DFT results

TaNiGa2 in P4/mmm
functional: PET-OMat-S (machine-learned potential)
ΔH_f: -0.24 eV per atom

SnIn2Se2Te2 in Imm2
functional: PBEsol
ΔH_f: -0.26 eV per atom

TiW2Mo4Al in R-3m, ordered R-3m structure with 50% unlike-atom pairs
functional: rMS-RPBEl
remark: doubtful: it includes the strain energy of another functional's geometry
relative energy vs. the R-3m ordering with 100% heteroatomic pairs: 27.91 meV per atom

Rb2SnClBr5 in I4mm
functional: optB88-vdW
ΔH_f: -1.56 eV per atom